Calculated properties

a-In-Zn-O (In:Zn = 1:3) containing an H_i defect, 153-atom sample no. 3, Fermi level at the conduction band minimum, against ½H2 | DFT-HSE06 (remark: a learned potential made the glass; not checked against measurements; includes a lasting rearrangement of the glass) | lowest formation energy over all sites for a hydroxyl next to two trapped electrons at charge -1: 0.73 eV
a-In-Sn-O (In:Sn = 5:1) containing an H_i defect, 155-atom sample no. 2, Fermi level at the conduction band minimum, against ½H2 | DFT-HSE06 (remark: a learned potential made the glass; not checked against measurements; includes a lasting rearrangement of the glass) | lowest formation energy over all sites for a hydroxyl next to two trapped electrons at charge -1: 0.24 eV
a-In-W-O (In:W = 5:1) containing an H_i defect, 165-atom sample no. 1, Fermi level at the conduction band minimum, against ½H2 | DFT-r2SCAN (remark: a learned potential made the glass; not checked against measurements) | formation energy at the most stable site in charge state +1: -1.14 eV | formation energy of the charge -1 defect at its most stable site, with only hydrides counted in the -1 state: 0.56 eV